Computed values

Q: What does HSE06 on r²SCAN geometries give for an In atom (bonded to 4 O; 3.03 Å from the defect) at an O vacancy holding two H (charge +2; as one H on metal and a hydroxyl; the missing O was bonded to 1 In, 1 Ga and 1 Zn; nearest metals Ga at 1.6 Å, Zn at 2.0 Å, Zn at 3.0 Å, In at 3.0 Å and In at 3.6 Å) in low-density amorphous InGaZnO4 (5.24 g/cm³) (remark: such values missed their lab check, which had only other elements; a learned potential made the glass)?
A: The quadrupole coupling C_Q of ¹¹⁵In is 494 MHz.